Computed values

DFT-r2SCAN run on Cs2Zn3Se4 (Ibam) finished: atomic volume = 28.9 Å^3/atom
DFT-r2SCAN run on Hg4SO4 (C2/c) finished: atomic volume = 19.2 Å^3/atom
DFT-r2SCAN run on ZnCu2SrO4 (I4mm, #107) finished: atomic volume = 13.0 Å^3/atom
DFT-PBE run on FeCoSi2 (P21) finished: atomic volume = 11.0 Å^3/atom